{"formula": "NaTi2O4", "sg": "Fd-3m", "case": "neutral N interstitial, 28-atom cell", "xc": "LDA", "density of electronic states g(E) within roughly 0.4 eV on either side of the Fermi level [states/eV per atom]": 0.328}